Computed values

organosilicate glass (SiCOH) with one methyl group to each Si (modelled as Si22C22O33H66), reaction Si-CH3 + HBr → Si-Br + CH4 of one molecule with one Si-CH3 bond, at one 1.84 Å bond picked for a low transition state, with the attacked Si bonded to 3 O and 1 C, and the leaving C to 3 H and 1 Si at angles of 111°, 111° and 112° to the bond, in the product by r2SCAN+rVV10 (remark: the glass is a bond-switching model) → distance from the molecule-derived Br to the attacked Si site 2.21 angstrom